Relaxed structures from a DFT study of NH2 adsorbed on Ru(0001) precovered with 1.3 hfac per nm²

They can include metastable forms and reference structures, such as a clean host or a free molecule. Learned potentials proposed many of the starting structures, and made any amorphous part.

A slab (C10F12H4NO4Ru100), relaxed in rev-vdW-DF2 with the first 50 atoms held:
131
Lattice="13.5531 0 0 -6.7765 11.7373 0 0 0 25" pbc="T T F"
Ru 0 1.565 6
Ru 2.711 1.565 6
Ru 5.421 1.565 6
Ru 8.132 1.565 6
Ru 10.842 1.565 6
Ru -1.355 3.912 6
Ru 1.355 3.912 6
Ru 4.066 3.912 6
Ru 6.777 3.912 6
Ru 9.487 3.912 6
Ru -2.711 6.26 6
Ru 0 6.26 6
Ru 2.711 6.26 6
Ru 5.421 6.26 6
Ru 8.132 6.26 6
Ru -4.066 8.607 6
Ru -1.355 8.607 6
Ru 1.355 8.607 6
Ru 4.066 8.607 6
Ru 6.776 8.607 6
Ru -5.421 10.955 6
Ru -2.711 10.955 6
Ru 0 10.955 6
Ru 2.711 10.955 6
Ru 5.421 10.955 6
Ru 1.355 0.782 8.138
Ru 4.066 0.782 8.138
Ru 6.777 0.782 8.138
Ru 9.487 0.782 8.138
Ru 12.198 0.782 8.138
Ru 0 3.13 8.138
Ru 2.711 3.13 8.138
Ru 5.421 3.13 8.138
Ru 8.132 3.13 8.138
Ru 10.843 3.13 8.138
Ru -1.355 5.477 8.138
Ru 1.355 5.477 8.138
Ru 4.066 5.477 8.138
Ru 6.777 5.477 8.138
Ru 9.487 5.477 8.138
Ru -2.711 7.825 8.138
Ru 0 7.825 8.138
Ru 2.711 7.825 8.138
Ru 5.421 7.825 8.138
Ru 8.132 7.825 8.138
Ru -4.066 10.172 8.138
Ru -1.355 10.172 8.138
Ru 1.355 10.172 8.138
Ru 4.066 10.172 8.138
Ru 6.777 10.172 8.138
Ru -1.365 8.608 10.245
Ru -0.001 1.565 10.276
Ru 2.699 1.563 10.284
Ru 5.418 1.562 10.273
Ru 8.125 1.561 10.275
Ru 10.854 1.571 10.264
Ru -1.345 3.922 10.258
Ru 1.359 3.896 10.285
Ru 4.071 3.921 10.273
Ru 6.771 3.923 10.278
Ru 9.487 3.912 10.271
Ru -2.72 6.257 10.262
Ru 0.003 6.265 10.267
Ru 2.724 6.266 10.29
Ru 5.431 6.265 10.259
Ru 8.133 6.253 10.273
Ru -4.072 8.611 10.266
Ru 1.355 8.614 10.274
Ru 4.063 8.586 10.284
Ru 6.776 8.602 10.277
Ru -5.413 10.959 10.285
Ru -2.712 10.959 10.271
Ru -0.003 10.95 10.263
Ru 2.7 10.96 10.281
Ru 5.43 10.954 10.28
Ru 4.036 0.787 12.331
Ru 6.813 0.77 12.349
Ru 9.56 0.807 12.327
Ru 5.474 3.09 12.305
Ru 8.118 3.148 12.329
Ru -1.367 5.515 12.321
Ru 1.311 5.477 12.306
Ru 6.798 5.475 12.333
Ru 9.48 5.484 12.335
Ru -2.749 7.808 12.315
Ru 5.424 7.803 12.335
Ru 8.131 7.817 12.333
Ru 4.118 10.126 12.307
Ru 6.79 10.106 12.328
Ru -4.069 10.155 12.335
Ru 12.19 0.701 12.441
Ru 1.347 0.759 12.373
Ru 0.026 3.189 12.439
Ru 2.773 3.187 12.382
Ru 10.834 3.193 12.382
Ru 4.07 5.457 12.399
Ru -0.044 7.797 12.386
Ru 2.7 7.861 12.376
Ru -1.42 10.169 12.397
Ru 1.419 10.2 12.44
N 3.459 4.31 14.038
O 0.009 0.903 14.053
O 10.762 0.963 14.083
O 1.869 8.905 14.094
O 0.494 11.346 14.076
C 10.873 2.33 14.328
C 0.628 8.322 14.341
C -0.651 10.604 14.334
C -0.064 2.258 14.369
C -1.357 2.934 14.439
C -0.573 9.154 14.421
H 4.188 3.88 14.618
H 2.757 4.698 14.673
F 4.829 0.783 15.018
F 8.575 2.531 15.011
H -1.333 3.878 14.987
H -1.403 8.685 14.954
F 1.776 6.461 15.301
F 2.075 2.017 15.432
C 9.868 2.792 15.38
C -1.535 11.266 15.39
C 0.724 7.306 15.473
C 0.838 2.541 15.568
F 9.954 4.123 15.615
F -0.398 6.554 15.592
F -2.649 10.545 15.646
F 0.969 3.874 15.803
F 10.066 2.154 16.554
F -0.863 11.418 16.551
F 0.302 1.996 16.689
F 0.92 7.924 16.662

A slab (C10F12H4NO4Ru100), relaxed in rev-vdW-DF2 with the first 50 atoms held:
131
Lattice="13.5531 0 0 -6.7765 11.7373 0 0 0 25" pbc="T T F"
Ru 0 1.565 6
Ru 2.711 1.565 6
Ru 5.421 1.565 6
Ru 8.132 1.565 6
Ru 10.842 1.565 6
Ru -1.355 3.912 6
Ru 1.355 3.912 6
Ru 4.066 3.912 6
Ru 6.777 3.912 6
Ru 9.487 3.912 6
Ru -2.711 6.26 6
Ru 0 6.26 6
Ru 2.711 6.26 6
Ru 5.421 6.26 6
Ru 8.132 6.26 6
Ru -4.066 8.607 6
Ru -1.355 8.607 6
Ru 1.355 8.607 6
Ru 4.066 8.607 6
Ru 6.776 8.607 6
Ru -5.421 10.955 6
Ru -2.711 10.955 6
Ru 0 10.955 6
Ru 2.711 10.955 6
Ru 5.421 10.955 6
Ru 1.355 0.782 8.138
Ru 4.066 0.782 8.138
Ru 6.777 0.782 8.138
Ru 9.487 0.782 8.138
Ru 12.198 0.782 8.138
Ru 0 3.13 8.138
Ru 2.711 3.13 8.138
Ru 5.421 3.13 8.138
Ru 8.132 3.13 8.138
Ru 10.843 3.13 8.138
Ru -1.355 5.477 8.138
Ru 1.355 5.477 8.138
Ru 4.066 5.477 8.138
Ru 6.777 5.477 8.138
Ru 9.487 5.477 8.138
Ru -2.711 7.825 8.138
Ru 0 7.825 8.138
Ru 2.711 7.825 8.138
Ru 5.421 7.825 8.138
Ru 8.132 7.825 8.138
Ru -4.066 10.172 8.138
Ru -1.355 10.172 8.138
Ru 1.355 10.172 8.138
Ru 4.066 10.172 8.138
Ru 6.777 10.172 8.138
Ru -1.353 3.925 10.243
Ru 6.763 8.615 10.242
Ru -0.007 1.567 10.274
Ru 2.707 1.554 10.285
Ru 5.421 1.56 10.286
Ru 8.114 1.56 10.285
Ru 10.85 1.567 10.265
Ru 1.366 3.903 10.267
Ru 4.076 3.906 10.28
Ru 6.767 3.91 10.293
Ru 9.48 3.913 10.28
Ru 2.714 6.242 10.274
Ru -2.717 6.258 10.265
Ru 0.001 6.265 10.268
Ru 5.421 6.253 10.278
Ru 8.129 6.266 10.281
Ru -4.064 8.603 10.256
Ru -1.352 8.615 10.269
Ru 1.349 8.614 10.272
Ru 4.069 8.597 10.269
Ru -2.717 10.947 10.283
Ru -5.43 10.963 10.264
Ru -0.006 10.951 10.274
Ru 2.699 10.952 10.279
Ru 5.414 10.957 10.29
Ru 4.062 0.791 12.342
Ru 6.775 0.773 12.33
Ru 9.522 0.815 12.325
Ru 2.743 3.133 12.333
Ru 5.427 3.106 12.344
Ru 8.111 3.137 12.334
Ru -1.295 5.494 12.309
Ru 1.36 5.472 12.331
Ru 4.072 5.461 12.339
Ru 6.746 5.462 12.341
Ru 0.042 7.781 12.324
Ru 2.717 7.753 12.304
Ru 5.421 7.803 12.328
Ru 6.737 10.124 12.306
Ru 12.187 0.728 12.449
Ru 1.31 0.768 12.36
Ru 0.014 3.177 12.382
Ru 10.837 3.181 12.38
Ru 9.512 5.523 12.354
Ru -2.631 7.779 12.445
Ru 8.099 7.825 12.373
Ru -1.366 10.129 12.36
Ru 4.023 10.093 12.373
Ru -4.084 10.176 12.378
Ru 1.403 10.154 12.409
N 2.738 10.066 14.042
O 0.045 0.979 14.095
O 10.755 0.98 14.096
O -3.633 6.719 14.115
O -2.191 9.172 14.113
C -0.061 2.346 14.341
C 10.867 2.345 14.343
C -1.376 2.97 14.445
C 8.802 7.503 14.359
C -3.418 9.757 14.375
C -4.622 8.951 14.461
H 2.834 10.907 14.625
H 2.706 9.248 14.658
F 4.275 0.17 14.973
F 2.234 2.554 15.046
F 8.559 2.606 14.995
H -1.377 3.932 14.962
F 7.455 5.622 15.025
H 8.093 9.446 14.956
C 0.94 2.814 15.396
C 9.858 2.802 15.393
C 7.872 6.872 15.39
C -3.305 10.878 15.403
F 0.851 4.146 15.625
F 6.759 7.617 15.598
F 9.988 4.107 15.699
F -4.503 11.412 15.711
F 10.007 2.09 16.537
F -2.746 10.423 16.547
F 0.728 2.183 16.574
F 8.496 6.731 16.582

A slab (C10F12H4NO4Ru100), relaxed in rev-vdW-DF2 with the first 50 atoms held:
131
Lattice="13.5531 0 0 -6.7765 11.7373 0 0 0 25" pbc="T T F"
Ru 0 1.565 6
Ru 2.711 1.565 6
Ru 5.421 1.565 6
Ru 8.132 1.565 6
Ru 10.842 1.565 6
Ru -1.355 3.912 6
Ru 1.355 3.912 6
Ru 4.066 3.912 6
Ru 6.777 3.912 6
Ru 9.487 3.912 6
Ru -2.711 6.26 6
Ru 0 6.26 6
Ru 2.711 6.26 6
Ru 5.421 6.26 6
Ru 8.132 6.26 6
Ru -4.066 8.607 6
Ru -1.355 8.607 6
Ru 1.355 8.607 6
Ru 4.066 8.607 6
Ru 6.776 8.607 6
Ru -5.421 10.955 6
Ru -2.711 10.955 6
Ru 0 10.955 6
Ru 2.711 10.955 6
Ru 5.421 10.955 6
Ru 1.355 0.782 8.138
Ru 4.066 0.782 8.138
Ru 6.777 0.782 8.138
Ru 9.487 0.782 8.138
Ru 12.198 0.782 8.138
Ru 0 3.13 8.138
Ru 2.711 3.13 8.138
Ru 5.421 3.13 8.138
Ru 8.132 3.13 8.138
Ru 10.843 3.13 8.138
Ru -1.355 5.477 8.138
Ru 1.355 5.477 8.138
Ru 4.066 5.477 8.138
Ru 6.777 5.477 8.138
Ru 9.487 5.477 8.138
Ru -2.711 7.825 8.138
Ru 0 7.825 8.138
Ru 2.711 7.825 8.138
Ru 5.421 7.825 8.138
Ru 8.132 7.825 8.138
Ru -4.066 10.172 8.138
Ru -1.355 10.172 8.138
Ru 1.355 10.172 8.138
Ru 4.066 10.172 8.138
Ru 6.777 10.172 8.138
Ru 5.417 1.559 10.245
Ru 10.842 1.548 10.279
Ru 0.005 1.561 10.273
Ru 2.705 1.563 10.265
Ru 8.133 1.569 10.267
Ru -1.347 3.91 10.278
Ru 1.367 3.915 10.284
Ru 4.066 3.908 10.272
Ru 6.774 3.907 10.27
Ru 9.48 3.914 10.282
Ru -2.699 6.266 10.264
Ru -0.002 6.261 10.278
Ru 2.698 6.266 10.293
Ru 5.431 6.264 10.288
Ru 8.121 6.258 10.28
Ru -4.07 8.604 10.274
Ru -1.343 8.613 10.26
Ru 1.354 8.594 10.274
Ru 4.079 8.601 10.272
Ru 6.783 8.605 10.273
Ru -2.715 10.949 10.262
Ru 5.434 10.947 10.267
Ru -5.422 10.951 10.273
Ru 0.011 10.956 10.266
Ru 2.712 10.955 10.276
Ru 1.352 0.766 12.336
Ru 4.034 0.759 12.315
Ru 12.217 0.774 12.337
Ru 0.018 3.066 12.324
Ru 2.712 3.104 12.337
Ru 10.897 3.085 12.305
Ru 4.029 5.438 12.311
Ru 9.56 5.503 12.329
Ru 8.099 7.835 12.333
Ru -4.064 10.175 12.332
Ru -1.36 10.204 12.32
Ru 1.353 10.151 12.323
Ru 4.071 10.23 12.303
Ru 6.792 10.183 12.333
Ru 6.751 0.737 12.392
Ru 9.501 0.797 12.366
Ru 5.362 3.104 12.397
Ru 8.193 3.162 12.437
Ru -1.364 5.391 12.439
Ru 1.347 5.438 12.378
Ru 6.822 5.439 12.363
Ru 5.404 7.822 12.4
Ru -2.721 7.888 12.384
Ru 0.043 7.875 12.435
Ru 2.784 7.856 12.385
N 4.095 7.913 14.037
O 8.704 1.837 14.07
O 7.277 4.242 14.093
O -0.003 5.585 14.052
O -2.79 5.659 14.083
C 7.486 1.22 14.333
C 6.149 3.467 14.34
C -2.676 7.025 14.328
C 6.266 2.012 14.416
C -0.06 6.94 14.365
C -1.349 7.628 14.427
H 4.096 8.77 14.601
H 4.059 7.126 14.689
H 5.45 1.523 14.954
F 8.582 7.229 15.019
H -1.319 8.571 14.98
F 4.955 5.361 15.198
F 1.875 11.051 15.189
C 7.629 0.173 15.433
C -3.677 7.489 15.383
C 5.294 4.061 15.453
F 1.986 6.505 15.531
F 4.143 3.378 15.641
C 0.835 7.217 15.573
F -3.588 8.82 15.616
F -0.28 11.176 15.588
F 1.153 8.524 15.698
F 7.89 0.762 16.624
F 5.964 4.067 16.627
F -3.475 6.852 16.556
F 0.197 6.849 16.716

A slab (C10F12H4NO4Ru100), relaxed in rev-vdW-DF2 with the first 50 atoms held:
131
Lattice="13.5531 0 0 -6.7765 11.7373 0 0 0 25" pbc="T T F"
Ru 0 1.565 6
Ru 2.711 1.565 6
Ru 5.421 1.565 6
Ru 8.132 1.565 6
Ru 10.842 1.565 6
Ru -1.355 3.912 6
Ru 1.355 3.912 6
Ru 4.066 3.912 6
Ru 6.777 3.912 6
Ru 9.487 3.912 6
Ru -2.711 6.26 6
Ru 0 6.26 6
Ru 2.711 6.26 6
Ru 5.421 6.26 6
Ru 8.132 6.26 6
Ru -4.066 8.607 6
Ru -1.355 8.607 6
Ru 1.355 8.607 6
Ru 4.066 8.607 6
Ru 6.776 8.607 6
Ru -5.421 10.955 6
Ru -2.711 10.955 6
Ru 0 10.955 6
Ru 2.711 10.955 6
Ru 5.421 10.955 6
Ru 1.355 0.782 8.138
Ru 4.066 0.782 8.138
Ru 6.777 0.782 8.138
Ru 9.487 0.782 8.138
Ru 12.198 0.782 8.138
Ru 0 3.13 8.138
Ru 2.711 3.13 8.138
Ru 5.421 3.13 8.138
Ru 8.132 3.13 8.138
Ru 10.843 3.13 8.138
Ru -1.355 5.477 8.138
Ru 1.355 5.477 8.138
Ru 4.066 5.477 8.138
Ru 6.777 5.477 8.138
Ru 9.487 5.477 8.138
Ru -2.711 7.825 8.138
Ru 0 7.825 8.138
Ru 2.711 7.825 8.138
Ru 5.421 7.825 8.138
Ru 8.132 7.825 8.138
Ru -4.066 10.172 8.138
Ru -1.355 10.172 8.138
Ru 1.355 10.172 8.138
Ru 4.066 10.172 8.138
Ru 6.777 10.172 8.138
Ru -4.074 8.605 10.245
Ru 0.001 1.559 10.287
Ru 2.721 1.564 10.281
Ru 5.413 1.562 10.278
Ru 8.149 1.57 10.264
Ru 10.84 1.561 10.268
Ru -1.353 3.911 10.282
Ru 1.372 3.92 10.284
Ru 4.06 3.904 10.28
Ru 6.774 3.911 10.273
Ru 9.493 3.924 10.253
Ru -2.698 6.261 10.268
Ru 0.008 6.269 10.286
Ru 2.707 6.258 10.268
Ru 5.429 6.259 10.272
Ru 8.129 6.258 10.261
Ru -1.353 8.617 10.274
Ru 1.353 8.587 10.282
Ru 4.067 8.599 10.276
Ru 6.773 8.611 10.265
Ru -5.421 10.96 10.274
Ru -2.71 10.951 10.27
Ru -0.008 10.96 10.285
Ru 2.721 10.956 10.28
Ru 5.431 10.955 10.28
Ru 1.323 0.776 12.33
Ru 6.856 0.814 12.332
Ru -0.011 3.122 12.31
Ru 5.412 3.143 12.334
Ru -1.364 5.457 12.326
Ru 4.126 5.502 12.306
Ru 6.786 5.483 12.333
Ru 9.491 5.516 12.322
Ru 2.727 7.82 12.338
Ru 5.426 7.822 12.335
Ru 8.1 7.807 12.315
Ru 1.413 10.127 12.308
Ru 4.079 10.101 12.324
Ru 6.779 10.161 12.337
Ru 12.185 0.748 12.361
Ru 4.111 0.767 12.353
Ru 2.704 3.164 12.397
Ru 8.123 3.197 12.375
Ru 10.858 3.193 12.42
Ru 1.392 5.447 12.403
Ru -2.746 7.792 12.383
Ru 0.007 7.848 12.368
Ru -4.123 10.158 12.392
Ru -1.289 10.209 12.449
Ru 9.495 0.701 12.45
O 10.896 0.923 14.067
O 8.079 0.977 14.084
N 2.064 4.31 14.058
O -0.82 8.893 14.081
O -2.219 11.326 14.085
C 8.196 2.345 14.328
C -2.055 8.299 14.335
C -3.358 10.569 14.336
C 10.818 2.283 14.356
C -3.259 9.12 14.435
C 9.524 2.944 14.452
H 1.355 3.902 14.677
H 2.785 4.726 14.656
F 2.096 0.734 15.002
F -0.425 2.478 15.045
F 5.897 2.548 15.015
H 9.541 3.895 14.988
H -4.084 8.64 14.965
F -0.937 6.354 15.157
C 11.819 2.644 15.449
C 7.191 2.809 15.38
C -1.93 7.241 15.424
C -4.257 11.224 15.382
F 7.277 4.141 15.614
F -3.082 6.541 15.591
F -5.365 10.491 15.635
F -1.852 3.921 15.857
F 11.662 1.846 16.526
F -3.597 11.39 16.55
F 7.388 2.174 16.556
F -1.632 7.809 16.618
